MoNb3Ru2 (P4/mmm), uniaxial strain ∥ [001]: +1.5%, transverse dimensions constant by MS0 (remark: doubtful: the k-mesh, or the interpolation on it, may be too coarse) -> electronic density of states near the Fermi level (within about 0.2 eV) 0.704 states/eV per atom
Pt2Ag3 (R-3m) by r2SCAN -> lattice parameter a 2.814 Å, cell length c 35.50 Å, ρ 14.61 g/cc, average nearest-neighbor distance 2.814 Å
AsPd2Rh2Sb (P4mm), ε_[110] = -2%, uniaxial by PBEsol -> electronic density of states near the Fermi level (within about 0.2 eV) 0.153 states/eV per atom, strain-induced change in total energy 4.128 meV/atom, uniaxial stress (+ tensile, − compressive) -4.180 GPa
β-zinc tetraborate by PBEsol -> G_VRH 131.0 GPa, E_Hill 330.3 GPa, ν (Hill average) 0.261, polycrystalline longitudinal elastic wave velocity vl 10.01 km/s, aggregate shear-wave velocity VS 5.699 km/s